Calculated properties

* RaBrCl [Pnma, orthorhombic]: HSE calculated minimum direct energy gap 5.79 eV, bandgap calculated with spin–orbit coupling (SOC) 5.61 eV, calculated minimum direct band gap with spin-orbit coupling 5.61 eV
* Co(NH$_{3}$)$_{3}$(CN)$_{3}$ [R$\bar{3}$, rhombohedral]: r²SCAN+rVV10 shifted to the HSE06 gap refractive index perpendicular to the c axis at 589 nm 1.67, refractive index along the c axis at 589 nm 1.68
* Ag$_{2}$PdMg$_{5}$ [Pbam, orthorhombic]: r²SCAN 400–700 nm absorption cross section per volume of a sphere in water in the small-particle limit 16 μm²/μm³, 700–1350 nm absorption cross section per volume of a sphere in water in the small-particle limit 2.8 μm²/μm³
* AgBaB$_{9}$O$_{15}$ [R3c, rhombohedral]: r²SCAN number of 2p electrons per oxygen atom in filled states 4.9, centre of gravity of the occupied O 2p states with respect to the top of the valence band -3.83 eV
* InIr$_{2}$Y$_{6}$ [Immm, orthorhombic]: r²SCAN volume 26.4 Å³/atom
* Mg$_{3}$Sr$_{2}$Ba$_{2}$ [R$\bar{3}$m, rhombohedral]: r²SCAN 400–700 nm absorption cross section per volume of a sphere in water in the small-particle limit 39 μm²/μm³, 700–1350 nm absorption cross section per volume of a sphere in water in the small-particle limit 10 μm²/μm³
* C$_{6}$H$_{8}$CuN$_{10}$O$_{2}$ [P2$_{1}$/c, monoclinic]: HSE size of the largest magnetic moment inside any copper atomic sphere 0.76 μ_B
* Co2ZnIn [Pmmm]: r²SCAN formation energy per atom 0.14 eV atom⁻¹